* YLuF2Cl4 (space group C2): DFT (r2SCAN) theoretical energy band gap 5.32 eV
* MgMn2O3 (space group Immm): TM (remark: not the ground state) theoretical energy band gap 0.00 eV
* BaAu2Ge2 (space group I4/mmm, tetragonal): HISS+SOC theoretical energy band gap 0.00 eV
* LiO2Cl (space group Cmcm): HSE06+D3 theoretical energy band gap 4.74 eV
* Rb2LiSbCl6 (space group Fm-3m, cubic), same cell size and shape as Rb2LiAlCl6: DFT-PBEsol theoretical energy band gap 2.72 eV
* BAl3P3As (space group Pm): DD-RSH-CAM theoretical energy band gap 1.45 eV
* MgTa3B8 (space group P6/mmm, hexagonal): HISS+SOC theoretical energy band gap 0.00 eV
* NaHgI3 (space group C2/m, monoclinic): hybrid DFT (HSE06) theoretical energy band gap 2.45 eV